Calculated properties

formula & space group & system & method & remark & result \\
\hline
cubic diamond (C) & - & carbon–carbon complex (C_i–C_i), charge -1, C1 symmetry, local vibrational mode: the highest of 9 found about its light atoms, mainly a stretch of C-C & r2SCAN & - & wave number within the harmonic approximation 1994 cm⁻¹; harmonic vibrational frequency with carbon-13 substituted for both of the defect's carbon-12 atoms 1963 cm⁻¹; harmonic vibrational frequency with carbon-13 substituted for carbon-12 at a neighboring site 1.28 Å from the defect's carbon atom 1960 cm⁻¹ \\
amorphous In-Ga oxide (In:Ga = 1:1) & - & O atom (bonded to 3 In; 2.74 Å from the defect) at an O vacancy with one H 3.4 Å away (charge -1; as H on metal; the missing O was bonded to 3 In and 1 Ga; the metals nearest to the vacant site are In at 1.5 Å, In at 2.0 Å, Ga at 2.2 Å, In at 3.3 Å and Ga at 3.6 Å) & LAK on r²SCAN geometries & such values missed their lab check; a learned potential made the glass; metals trap two of the electrons, and in HSE06 such forms are almost never as stable as charge +1 & ¹⁷O quadrupole coupling C_Q (eQV_zz/h) 4.52 MHz \\
NbC & Fm-3m, cubic & tin at the carbon position (SnC) & RPBE on r²SCAN geometries & not checked against measurements; the ideal crystal is unstable in this method & Sn impurity formation energy, referenced to bulk Sn and diamond 7.10 eV \\
vacancy-compensated Y-doped Pca2₁ HfO2, Y on 12.5% of cation sites and vacancies on 3.12% of O sites & - & uniform switching with polar-spacer interchange, (111) film, ε_biax = 0%, one quasirandom Hf28Y4O62 cell & r²SCAN+rVV10 & - & transition-state cell volume normalized per cation site 33.77 Å3; computed band gap (at the transition state) 4.38 eV \\
Ga2Te3 analogue of monolayer α-In2Se3 & - & in a form that is polar, but stacked as AbBaC, on its own relaxed lattice & r2SCAN & not checked against measurements; the gap closes away from the polar form, so it's sensitive to the k-mesh; the polar form is unstable & total-energy difference E − E(polar) 11.55 meV per 5-atom cell \\
self-supporting (101)-cut sheet of tetragonal anatase (I41/amd) TiO2 made up of 6 layers of cations & - & bare 2×1 supercell of 39 Å² with 1 Mg substituting for Ti and 1 O vacancy, dopants in cation layer 2 from the surface & r²SCAN+rVV10 & not checked against measurements; the k-mesh can miss a band edge & ionisation energy at the face closer to the dopants 7.26 eV; VBM depth below the far-side vacuum level 7.64 eV; χ (dopant-side surface) 4.63 eV; electron affinity (EA) at the face farther from the dopants 5.00 eV; computed band gap (counting any surface states) 2.63 eV \\
4H-SiC & - & pair made of chlorine at the carbon position and vanadium at the silicon position, global-minimum configuration found for each charge state & HSE06 & not checked against measurements & ΔE_form at ε_vol = -1.5% (hydrostatic), q = +2, E_F at VBM 297 meV; ΔE_form at ε_vol = +1.5% (hydrostatic), q = +2, E_F at VBM -293 meV; strain-induced shift in formation energy under -2% in-plane biaxial strain on (001), q = +2, E_F = E_VBM 1100 meV; strain-induced shift in formation energy under +2% in-plane biaxial strain on (001), q = +2, E_F = E_VBM -759 meV; formation enthalpy change of the defect in charge state +2 with uniaxial loading along [100] to -1% strain, preferred orientation, Fermi energy at the valence-band edge 316 meV; formation enthalpy change of the defect in charge state +2 with uniaxial loading along [100] to +1% strain, preferred orientation, Fermi energy at the valence-band edge -120 meV \\
bare bixbyite Y2O3(111) & - & recoil ejection of O from the surface, O recoil perpendicular to and away from the surface, site 1.36 Å below the outermost atom, 4 O–Y surface bonds, cell area 1.94 nm², 0 K & r2SCAN & not checked against measurements & rigid dissociation energy for loss of neutral O (no atoms relaxed) 9.51 eV \\
Ni(dmap)2 adsorbed on Ni/Si-terminated NiSi(010) (axes b < a < c) & - & dmap: 1-dimethylamino-2-propoxide & RPBE//rev-vdW-DF2 & the same calculation in rev-vdW-DF2 missed its lab check on binding energies; some starts fell apart, so it may be short-lived; may include a sideways shift of the top layer, which this method favours & harmonic Gibbs free energy of adsorption at 10 Pa and 200 °C -0.22 eV; harmonic Gibbs free energy of adsorption at 10 Pa and 300 °C 0.06 eV; harmonic Gibbs free energy of adsorption at 10 Pa and 400 °C 0.33 eV \\
amorphous In-Ga-Zn oxide (In:Ga:Zn = 1:3:2) & - & In atom (with a share of the trapped electrons; neighbours O at 2.09, 2.11 and 2.25 Å; nearest metal Zn at 2.56 Å; 2.18 Å from the defect) at an O vacancy holding one H (charge -1; as H on metal; the missing O was bonded to 2 In, 1 Ga and 1 Zn; nearest metals Ga at 2.1 Å, In at 2.2 Å, Zn at 2.2 Å, In at 2.4 Å and Zn at 3.2 Å) & LAK ΔSCF on r²SCAN geometries & not checked against measurements; a learned potential made the glass; it may ionize in a larger cell; metals trap two of the electrons, and in HSE06 such forms are almost never as stable as charge +1; without the cell's charged background, about 0.2 eV higher per unit of positive charge & core-electron binding energy shift ΔCEBE of In 3d from the In mean in the defect-free film -0.91 eV \\
Ni2Si & Pnma, orthorhombic & structure type Co2Si, b < a < c, shear plane (010), shear direction [100], all other σ_ij = 0 & RPBE & - & shear force per unit deformed area at 1.4% shear strain 0.95 GPa; shear force per unit deformed area at 3.5% shear strain 2.34 GPa; shear force per unit deformed area at 7% shear strain 4.27 GPa; shear force per unit deformed area at 10.5% shear strain 5.39 GPa; shear force per unit deformed area at 14% shear strain 5.70 GPa; shear force per unit deformed area at 17.5% shear strain 5.86 GPa \\
Si2H6 adsorbed on Si(111), with one Cl on each top Si atom & - & coverage 0.87 per nm², reacted: split into SiH3 (on Si) and SiH3Cl (with Cl from the surface, unbound), 1 Si-Si bond opened & ωB97M-V//r²SCAN+rVV10 & not checked against measurements; other products may be lower & adsorption energy with surface reaction, referenced to the gas-phase molecule (exothermic negative) -0.60 eV \\
an extra Au atom in amorphous Si3N4 & - & charge +2, Fermi level at mid-gap, mean over cells' lowest sites & DD-PBE0 on r²SCAN geometries & not checked against measurements; a learned potential made the glass; charge or spin leaves the guest in some cells; the guest binds to a flaw of the glass in some cells & solution energy relative to an isolated Au atom 1.13 eV \\
hydroxylated monoclinic HfO2(001) surface (7.6 bridging OH/nm²) & - & Si atom (bonded to 4 Cl, and to O of the surface) of intact adsorbed SiCl4, adsorbed at an areal density of 0.95/nm² & r²SCAN ΔSCF on r²SCAN+rVV10 geometries & its lab check passed, but had no case like this & Si 2p3/2 core ionization energy (relative to the vacuum level of the surface with no adsorbate, calibrated using one experimental peak) 108.61 eV \\
gas-phase dissociation Hf(GeH3)(NMe2)3⁻ → Hf(NMe2)3⁻ + GeH3 & - & - & ωB97M-V//ωB97X-D3(BJ) & not checked against measurements; the ion is at best metastable; a dipole-bound anion wouldn't show in this basis & dissociation energy (T = 0 K) 2.85 eV \\
amorphous SiO2 with 4.1 OH groups/nm² & - & Cl atom (in Cl3Mo; bonded to Mo; accepting an H bond from O; one of 3 alike) of the adsorbed product of the step O-H* + O-MoCl4* → (O)2MoCl3* + HCl (earlier: MoCl5 binds at O-H and loses Cl as HCl), adsorbed at an areal density of 0.69/nm² & r²SCAN on r²SCAN+rVV10 geometries & one small patch, and a learned potential made the glass; the surface is metastable, as it has a lower form; the product may have lower forms & initial-state Bader charge of Cl (no core hole) -0.52 e; QTAIM charge of Cl in the presence of the core hole, including the hole's charge 0.08 e; adsorbate Bader electron gain in the core-hole state (overstates charge transfer) 0.19; difference between the highest and lowest initial-state Cl 2p3/2 shifts of like atoms 0.38 eV \\